* La15Ni9O32 (P1, #1): r²SCAN+U density 6.85 g/cm³, energy above competing phases 37 meV/atom, states at Fermi level 0.02 per eV per atom